Relaxed structures from a DFT study of interstitial Fe in GaAlSb2 (P-4m2)

They can include metastable forms and reference structures, such as a clean host or a free molecule. Learned potentials proposed many of the starting structures, and made any amorphous part.

A periodic cell (Al12FeGa12Sb24, charge -4), relaxed in DD-RSH-CAM with forces of up to 0.14 eV/Å left:
49
Lattice="-4.3383 -8.6766 -6.1288 4.3383 -8.6766 6.1288 -8.6766 4.3383 6.1288" pbc="T T T"
Al -6.645 -6.32 -2.881
Sb -2.296 -4.629 -1.707
Sb -2.134 -12.873 -1.61
Sb -6.451 -8.618 -1.529
Sb -2.15 -8.567 -1.355
Sb -6.649 -4.189 -1.297
Ga -0.163 -4.36 -0.14
Ga -4.275 -12.958 -0.005
Ga -4.287 -4.246 0.007
Ga -0.045 -12.976 0.061
Ga -4.326 -8.599 0.121
Ga 0.04 -8.626 0.13
Ga -8.78 -3.833 0.372
Fe -10.777 -5.148 0.782
Sb -8.611 -6.563 1.423
Sb 0.009 -2.257 1.431
Sb -4.354 -10.814 1.599
Sb 0.051 -10.826 1.6
Sb -4.388 -6.409 1.632
Sb 0.044 -6.408 1.559
Sb -4.325 -2.104 1.58
Sb -0.124 -14.976 1.777
Sb -8.818 -1.536 2.06
Al -10.84 -3.372 2.198
Al -10.799 -6.208 3.007
Al -2.074 -2.079 3.021
Al -6.542 -11.024 3.107
Al -2.145 -10.855 3.106
Al -6.601 -6.559 3.118
Al 2.203 -6.461 3.121
Al -2.142 -6.435 3.073
Al -6.491 -2.136 3.123
Al 2.21 -10.971 3.179
Sb -6.413 -13.269 4.386
Sb -6.579 -8.794 4.58
Sb 2.323 -8.692 4.577
Sb -2.103 -8.636 4.569
Sb -6.524 -4.355 4.606
Sb -2.142 -4.251 4.593
Sb -6.485 0.007 4.648
Ga -4.35 -8.73 6.024
Ga 0.13 -8.658 6.086
Ga -4.329 -4.364 6.146
Ga -4.291 -0.062 6.143
Ga -8.575 -12.784 6.256
Sb -4.434 -6.582 7.562
Sb 0.021 -6.502 7.624
Sb -4.333 -2.22 7.654
Al -2.228 -6.665 9.007

A periodic cell (Al12FeGa12Sb24, charge -4, net moment 2 μB), relaxed in DD-RSH-CAM with forces of up to 0.19 eV/Å left:
49
Lattice="-4.3383 -8.6766 -6.1288 4.3383 -8.6766 6.1288 -8.6766 4.3383 6.1288" pbc="T T T"
Al -2.178 -10.732 -3.013
Al -6.501 -6.367 -2.995
Sb -2.286 -4.534 -1.61
Sb -2.197 -12.983 -1.526
Sb -6.466 -8.61 -1.54
Sb -2.177 -8.605 -1.444
Sb -6.685 -4.283 -1.346
Ga -0.098 -4.285 -0.121
Ga -4.351 -13.007 0.047
Ga -0.01 -13.028 0.04
Ga -4.346 -4.209 -0.025
Ga -0.017 -8.658 0.1
Ga -4.334 -8.613 0.094
Fe -10.549 -5.217 0.729
Ga -8.161 -4.033 1.118
Sb -0.025 -15.203 1.55
Sb -0.013 -6.407 1.526
Sb -0.049 -2.164 1.484
Sb -0.008 -10.861 1.575
Sb -4.376 -10.821 1.575
Sb -4.386 -6.396 1.56
Sb -4.405 -2.094 1.577
Sb -8.627 -6.838 1.651
Al -10.631 -3.196 2.231
Sb -8.982 -1.129 2.217
Al -6.719 -2.282 2.874
Al -2.186 -6.45 3.049
Al 2.184 -10.977 3.107
Al -2.181 -10.931 3.111
Al -6.58 -10.821 3.059
Al -6.512 -6.471 3.147
Al 2.147 -6.482 3.081
Al -2.185 -2.098 3.065
Sb -6.143 -13.032 4.367
Sb -2.1 -8.665 4.517
Sb 2.205 -8.724 4.506
Sb -6.53 -0.052 4.532
Sb -6.522 -8.676 4.601
Sb -6.573 -4.284 4.621
Sb -2.189 -4.287 4.6
Ga -8.567 -12.919 5.966
Ga -4.287 -8.691 6.026
Ga -4.367 -0.065 6.025
Ga 0.072 -8.648 6.115
Ga -4.379 -4.305 6.15
Sb -4.4 -6.502 7.565
Sb -4.378 -2.15 7.627
Sb -0.008 -6.512 7.69
Al -2.257 -6.536 9.139

A periodic cell (Al12FeGa12Sb24, charge -3, net moment 1 μB), relaxed in DD-RSH-CAM with forces of up to 0.15 eV/Å left:
49
Lattice="-4.3383 -8.6766 -6.1288 4.3383 -8.6766 6.1288 -8.6766 4.3383 6.1288" pbc="T T T"
Al -2.17 -10.722 -2.985
Al -6.525 -6.408 -3.012
Sb -2.234 -4.667 -1.792
Sb -2.162 -12.983 -1.545
Sb -6.466 -8.609 -1.535
Sb -2.143 -8.646 -1.363
Sb -6.54 -4.283 -1.44
Ga -0.196 -4.357 -0.123
Ga -4.216 -4.263 -0.069
Ga -0.098 -17.231 0.037
Ga -4.304 -12.982 0.038
Ga -0.015 -12.973 0.029
Ga -8.627 -8.667 0.036
Ga -4.339 -8.609 0.099
Ga 0.053 -8.638 0.118
Ga -8.666 -4.117 0.237
Fe -10.843 -5.371 0.712
Sb 0.003 -6.429 1.54
Sb -0.06 -2.262 1.498
Sb -0.022 -15.083 1.609
Sb -4.341 -10.807 1.576
Sb 0.011 -10.835 1.571
Sb -8.597 -6.572 1.619
Sb -4.341 -6.393 1.563
Sb -4.332 -2.14 1.558
Sb -8.667 -1.897 1.728
Al -10.813 -3.381 2.3
Al -2.159 -10.841 3.104
Al -6.51 -10.722 3.068
Al -2.153 -6.456 3.074
Al 2.151 -6.497 3.097
Al -2.159 -2.101 3.095
Al 2.152 -10.99 3.156
Al -6.45 -6.408 3.157
Al -6.456 -2.032 3.155
Sb -6.519 -12.946 4.437
Sb 2.133 -8.724 4.532
Sb -6.505 -8.606 4.627
Sb -2.149 -8.634 4.584
Sb -2.15 -4.291 4.611
Sb -6.487 -4.233 4.642
Sb -6.516 0.128 4.699
Ga 0.028 -8.653 6.149
Ga -4.312 -8.609 6.13
Ga -4.308 -4.309 6.192
Sb -4.391 -6.482 7.677
Sb -0.009 -6.489 7.683
Sb -4.349 -2.14 7.697
Al -2.202 -6.486 9.167

A periodic cell (Al12FeGa12Sb24, charge +3, net moment 3 μB), relaxed in DD-RSH-CAM:
49
Lattice="-4.3383 -8.6766 -6.1288 4.3383 -8.6766 6.1288 -8.6766 4.3383 6.1288" pbc="T T T"
Fe -4.396 -8.668 -3.123
Al -6.511 -6.483 -3.063
Sb -2.216 -4.328 -1.551
Sb -2.211 -13.031 -1.547
Sb -2.117 -8.685 -1.476
Sb -6.49 -4.335 -1.513
Sb -6.578 -8.676 -1.439
Ga -8.668 -4.334 -0.021
Ga -4.341 -4.335 0.021
Ga -4.334 -8.689 0.079
Sb 0.007 -15.077 1.464
Sb -8.664 -6.476 1.546
Sb -0.002 -2.267 1.468
Sb -8.664 -2.183 1.527
Sb -4.328 -2.152 1.534
Sb -4.329 -10.876 1.565
Sb -0.002 -10.838 1.572
Sb -4.331 -6.498 1.555
Sb -0.009 -6.517 1.57
Al -10.833 -6.535 3.048
Al -10.823 -2.155 3.044
Al -6.499 -2.179 3.045
Al -6.508 -10.851 3.061
Al -2.169 -10.845 3.083
Al -6.5 -6.52 3.065
Al -2.177 -6.515 3.083
Al -2.183 -2.198 3.073
Sb -6.509 0.012 4.543
Sb -6.494 -13.011 4.601
Sb -6.471 -8.688 4.59
Sb -2.175 -8.681 4.613
Sb 2.153 -8.677 4.596
Sb -2.154 -4.351 4.617
Sb -6.476 -4.342 4.572
Ga -8.678 -8.514 5.999
Ga -8.689 -0.154 6.006
Ga -4.328 -8.678 6.139
Ga -0.008 -8.674 6.114
Ga 0 -4.35 6.146
Ga -4.331 -4.347 6.113
Ga -8.56 -4.338 6.171
Ga -4.481 0.004 6.212
Sb -4.324 -6.504 7.655
Sb 0.012 -6.525 7.671
Sb -4.325 -2.195 7.667
Al -6.477 -6.495 9.174
Al -2.166 -6.479 9.17
Al -6.488 -2.18 9.175
Ga -4.342 -4.335 12.2

A periodic cell (Al12FeGa12Sb24, net moment 4 μB), relaxed in DD-RSH-CAM with forces of up to 0.12 eV/Å left:
49
Lattice="-4.3383 -8.6766 -6.1288 4.3383 -8.6766 6.1288 -8.6766 4.3383 6.1288" pbc="T T T"
Ga -4.326 -8.678 -6.103
Al -2.197 -10.849 -3.015
Al -6.51 -6.515 -3.035
Al -2.171 -6.543 -3.05
Sb -2.062 -4.336 -1.602
Sb -2.177 -13.02 -1.5
Sb -6.512 -8.689 -1.527
Sb -2.17 -8.683 -1.496
Sb -6.475 -4.345 -1.497
Ga -4.183 -4.32 -0.059
Ga -4.344 -13.01 0.035
Ga -0.009 -13.025 0.037
Ga -4.353 -8.682 0.027
Ga -8.714 -4.358 0.043
Ga -0.02 -8.686 0.076
Sb -4.361 -6.481 1.533
Fe -6.482 -4.366 1.455
Sb -4.348 -2.172 1.533
Sb -8.699 -2.141 1.529
Sb -0.007 -15.192 1.564
Sb -4.343 -10.85 1.566
Sb -0.021 -10.868 1.577
Sb -8.722 -6.566 1.556
Sb -0.022 -6.501 1.572
Sb -0.007 -2.172 1.551
Al -6.516 -10.849 3.09
Al -2.181 -10.844 3.111
Al -6.548 -6.495 3.101
Al -2.196 -6.486 3.095
Al 2.158 -6.504 3.092
Al -6.538 -2.219 3.082
Al -2.178 -2.182 3.08
Sb -6.513 -13.027 4.59
Sb -6.531 -8.688 4.608
Sb -2.171 -8.662 4.61
Sb 2.182 -8.676 4.608
Sb -2.174 -4.33 4.619
Sb -6.508 -0.02 4.599
Sb -6.527 -4.348 4.669
Ga -4.351 -8.652 6.124
Ga 0.008 -8.659 6.145
Ga -4.343 -0.031 6.129
Ga -4.323 -4.327 6.17
Ga -8.648 -0.006 6.162
Sb -4.322 -6.505 7.666
Sb -0.002 -6.499 7.688
Sb -4.349 -2.16 7.691
Al -6.493 -6.479 9.181
Al -2.171 -6.526 9.218

A periodic cell (Al12FeGa12Sb24, charge -1, net moment 1 μB), relaxed in DD-RSH-CAM with forces of up to 0.10 eV/Å left:
49
Lattice="-4.3383 -8.6766 -6.1288 4.3383 -8.6766 6.1288 -8.6766 4.3383 6.1288" pbc="T T T"
Al -2.172 -10.827 -3.062
Al -2.185 -6.512 -3.057
Al -6.521 -6.533 -3.042
Sb -6.441 -4.333 -1.576
Sb -2.166 -13.009 -1.536
Sb -6.498 -8.689 -1.521
Sb -2.17 -8.669 -1.529
Sb -2.162 -4.341 -1.532
Ga -4.332 -13.018 0.019
Ga -4.328 -8.686 0.033
Ga 0.004 -8.666 0.027
Ga -8.582 -4.324 -0.046
Ga -4.308 -4.342 0.038
Fe -10.826 -4.335 1.369
Sb -0.033 -15.176 1.541
Sb 0.012 -10.853 1.521
Sb -8.684 -6.539 1.504
Sb 0.005 -6.484 1.534
Sb -4.353 -2.167 1.548
Sb -8.689 -2.117 1.527
Sb -4.351 -10.851 1.55
Sb -4.357 -6.513 1.555
Sb -0.032 -2.2 1.55
Al -2.158 -10.828 3.048
Al -6.514 -10.836 3.066
Al -6.534 -6.502 3.075
Al -2.162 -6.493 3.06
Al 2.17 -6.491 3.075
Al -6.526 -2.178 3.079
Al -2.184 -2.175 3.088
Sb -6.506 -13.02 4.542
Sb -6.51 -8.671 4.585
Sb -2.15 -8.669 4.575
Sb 2.149 -8.686 4.556
Sb -6.51 -4.344 4.606
Sb -2.169 -4.339 4.602
Sb -6.497 -0.008 4.586
Ga -8.668 -8.676 6.133
Ga -4.326 -8.656 6.108
Ga 0.011 -8.68 6.14
Ga 4.282 -8.689 6.121
Ga -8.66 -0.003 6.124
Ga -4.333 -0.037 6.134
Ga -4.329 -4.355 6.158
Sb -4.342 -6.523 7.663
Sb 0 -6.519 7.667
Sb -4.345 -2.192 7.668
Al -6.504 -6.535 9.19
Al -2.165 -6.528 9.188

A periodic cell (Al12FeGa12Sb24, charge -1, net moment 3 μB), relaxed in DD-RSH-CAM with forces of up to 0.14 eV/Å left:
49
Lattice="-4.3383 -8.6766 -6.1288 4.3383 -8.6766 6.1288 -8.6766 4.3383 6.1288" pbc="T T T"
Al -2.182 -10.803 -3.075
Al -6.488 -6.546 -3.074
Al -2.185 -6.547 -3.071
Sb -2.227 -13.007 -1.559
Sb -6.408 -4.334 -1.641
Sb -6.46 -8.688 -1.52
Sb -2.178 -8.676 -1.495
Sb -2.199 -4.348 -1.546
Ga -0.041 -12.997 -0.038
Ga -0.017 -4.358 -0.024
Ga -8.505 -4.329 -0.035
Ga -4.34 -4.329 0.021
Ga -0.045 -0.02 0.023
Ga -4.303 -8.691 0.089
Fe -10.801 -4.341 1.393
Sb -0.015 -15.155 1.501
Sb 0.013 -10.844 1.497
Sb -8.69 -6.512 1.525
Sb -0.004 -6.482 1.534
Sb -8.689 -2.154 1.53
Sb -4.343 -2.171 1.546
Sb -0.038 -2.233 1.53
Sb -4.369 -10.889 1.58
Sb -4.361 -6.483 1.561
Al -2.142 -10.818 3.021
Al -6.524 -10.865 3.096
Al 2.152 -10.861 3.067
Al -6.529 -6.49 3.075
Al -2.167 -6.493 3.061
Al 2.162 -6.501 3.068
Al -6.515 -2.179 3.06
Al -2.175 -2.18 3.09
Sb -6.475 -13.025 4.63
Sb -6.517 -8.669 4.586
Sb -2.137 -8.671 4.567
Sb 2.164 -8.684 4.553
Sb -6.509 -4.332 4.587
Sb -2.18 -4.347 4.619
Sb -6.518 -0.01 4.577
Ga -4.313 -8.664 6.117
Ga 0.025 -8.675 6.14
Ga -8.653 -4.319 6.148
Ga -4.351 -4.342 6.148
Ga -4.322 -0.013 6.115
Ga -0.018 -4.361 6.167
Sb -4.349 -6.505 7.674
Sb -0.011 -6.516 7.696
Sb -4.343 -2.179 7.671
Al -2.176 -6.504 9.209

A periodic cell (Al12FeGa12Sb24, net moment 2 μB), relaxed in DD-RSH-CAM:
49
Lattice="-4.3383 -8.6766 -6.1288 4.3383 -8.6766 6.1288 -8.6766 4.3383 6.1288" pbc="T T T"
Ga -4.335 -8.676 -6.095
Al -2.165 -6.548 -3.052
Al -2.182 -10.848 -3.021
Al -6.514 -6.517 -3.031
Sb -2.075 -4.34 -1.604
Sb -2.176 -13.022 -1.506
Sb -6.523 -8.693 -1.533
Sb -2.158 -8.686 -1.499
Sb -6.491 -4.346 -1.489
Ga -4.34 -13.021 0.032
Ga -0.02 -13.028 0.048
Ga -4.35 -8.692 0.009
Ga -8.743 -4.353 0.018
Ga -4.186 -4.334 -0.041
Ga 0.002 -8.689 0.074
Ga 0.002 -4.337 0.05
Sb -4.357 -6.508 1.541
Fe -6.491 -4.344 1.472
Sb -8.686 -2.151 1.536
Sb -4.352 -2.167 1.542
Sb -0.014 -15.19 1.575
Sb -4.342 -10.855 1.555
Sb -0.023 -10.873 1.582
Sb -8.702 -6.549 1.557
Sb -0.019 -6.5 1.571
Sb -0.007 -2.17 1.563
Al -6.511 -10.843 3.078
Al -2.183 -10.85 3.103
Al -6.516 -6.516 3.111
Al -2.188 -6.486 3.087
Al 2.166 -6.502 3.084
Al -6.515 -2.167 3.11
Al -2.178 -2.185 3.082
Sb -6.535 -13.023 4.575
Sb -6.538 -8.694 4.618
Sb -2.178 -8.664 4.596
Sb 2.18 -8.672 4.602
Sb -6.517 -4.342 4.644
Sb -2.168 -4.335 4.61
Sb -6.522 0.008 4.624
Ga -4.346 -8.659 6.127
Ga 0.003 -8.665 6.134
Ga -4.339 -0.022 6.141
Ga -4.314 -4.33 6.162
Sb -4.332 -6.508 7.664
Sb -0.001 -6.51 7.686
Sb -4.347 -2.16 7.685
Al -6.495 -6.48 9.184
Al -2.173 -6.524 9.207

A periodic cell (Al12FeGa12Sb24, charge +1, net moment 3 μB), relaxed in DD-RSH-CAM with forces of up to 0.19 eV/Å left:
49
Lattice="-4.3383 -8.6766 -6.1288 4.3383 -8.6766 6.1288 -8.6766 4.3383 6.1288" pbc="T T T"
Al -6.5 -6.494 -3.076
Sb -2.17 -12.998 -1.571
Sb -6.515 -8.678 -1.554
Sb -2.153 -8.673 -1.553
Sb -2.164 -4.351 -1.572
Sb -6.504 -4.324 -1.568
Ga -4.32 -8.674 -0.031
Ga -4.326 -4.354 -0.044
Ga -8.662 -4.342 -0.016
Fe -2.164 0.002 1.322
Sb 0.019 -15.166 1.495
Sb -4.345 -10.843 1.494
Sb 0.019 -10.836 1.515
Sb -8.677 -6.51 1.503
Sb -4.35 -6.509 1.497
Sb 0.011 -6.513 1.517
Sb -8.669 -2.171 1.502
Sb -4.351 -2.173 1.491
Sb 0.014 -2.181 1.501
Al -2.169 -10.857 3.009
Al -6.51 -10.818 3.025
Al -10.834 -6.486 3.048
Al -6.511 -6.504 3.037
Al -2.175 -6.491 3.011
Al -10.829 -2.186 3.046
Al -6.513 -2.16 3.053
Al -2.169 -2.187 3.054
Sb -6.448 -13.014 4.511
Sb -2.251 -8.675 4.511
Sb -6.519 -8.668 4.564
Sb 2.165 -8.676 4.585
Sb -2.176 -4.351 4.568
Sb -6.505 -4.337 4.556
Sb -6.515 -0.001 4.575
Ga -8.558 -13.011 6.071
Ga -4.371 -8.672 6.121
Ga -0.136 -8.677 6.053
Ga -8.686 -8.648 6.094
Ga -8.659 -4.335 6.111
Ga -4.349 -4.331 6.103
Ga 0.006 -4.321 6.085
Ga -8.689 -0.022 6.103
Ga -4.36 -0.005 6.114
Sb -4.339 -6.496 7.634
Sb -0.005 -6.502 7.617
Sb -4.343 -2.174 7.639
Al -6.495 -6.517 9.185
Al -2.175 -6.537 9.163
Al -6.502 -2.155 9.185

A periodic cell (Al12FeGa12Sb24, charge +1, atomic moments summing to 2.9 μB), relaxed in r2SCAN+rVV10:
49
Lattice="-4.3383 -8.6766 -6.1288 4.3383 -8.6766 6.1288 -8.6766 4.3383 6.1288" pbc="T T T"
Al -6.5 -6.528 -3.106
Sb -2.17 -12.991 -1.557
Sb -2.163 -4.355 -1.561
Sb -6.509 -4.346 -1.577
Sb -6.514 -8.676 -1.543
Sb -2.152 -8.673 -1.539
Ga -4.336 -4.366 -0.054
Ga -4.317 -8.679 -0.024
Ga -8.661 -4.346 -0.021
Fe -2.163 0.001 1.282
Sb 0.024 -15.165 1.477
Sb -4.341 -10.845 1.493
Sb 0.02 -10.833 1.508
Sb -8.678 -6.512 1.488
Sb -4.348 -6.513 1.492
Sb 0.012 -6.515 1.512
Sb -8.668 -2.173 1.484
Sb -4.364 -2.183 1.475
Sb 0.012 -2.178 1.488
Al -2.164 -10.855 3.021
Al -6.512 -10.821 3.028
Al -10.833 -6.482 3.047
Al -6.514 -6.504 3.037
Al -2.172 -6.488 3.02
Al -10.826 -2.19 3.045
Al -2.178 -2.152 3.027
Al -6.522 -2.163 3.058
Sb -6.463 -13.012 4.533
Sb -2.228 -8.671 4.538
Sb -6.514 -8.668 4.574
Sb 2.161 -8.678 4.607
Sb -6.503 -4.339 4.57
Sb -2.174 -4.327 4.561
Sb -6.519 -0.002 4.587
Ga -8.573 -13.01 6.087
Ga -4.365 -8.669 6.119
Ga -0.123 -8.678 6.091
Ga -8.682 -8.641 6.09
Ga -8.657 -4.333 6.112
Ga -4.339 -4.327 6.097
Ga 0.001 -4.314 6.079
Ga -8.691 -0.027 6.106
Ga -4.364 -0.009 6.114
Sb -4.334 -6.492 7.621
Sb -0.012 -6.495 7.608
Sb -4.345 -2.176 7.631
Al -6.491 -6.518 9.188
Al -2.179 -6.533 9.172
Al -6.501 -2.152 9.194
